Simulation summary

Crystal	Space group	System	Functional	Computed band gap E_g [eV]
(100) orthorhombic ZrMoGe surface	Pnma	14.0 Å thick film	HSE06	0.0
Nb5S2	I4/mmm	(110) surface, 4.7 Å film	BLYP	0.0
tetragonal La4Sn2O	I4/mmm	-	LDA	0.0
tetragonal Pt3AuZn4	P4/mmm	-	HSE06	0.0
(110) tetragonal Y5CuTe4 surface	I4/m	20.1 Å thick film	HSE06	0.0
Mg3ZnAl	C2/m	-	HISS	0.0
(010) orthorhombic HfTi2N2 surface	Immm	4.1 Å thick film	HSE12s+SOC	0.0
rhombohedral Ru2Te3	R-3	-	HISS	0.0
(100) tetragonal Zr2Ni2Sn surface	P4_2/mnm	10.5 Å thick film	HSEsol	0.0
(001) monoclinic Ni8Ga2Sb surface	C2/m	5.5 Å thick film	r²SCAN	0.0
MnP-type VS	-	-	r²SCAN	0.0
monoclinic Pb2TeO5	C2/m	-	HSE06	2.7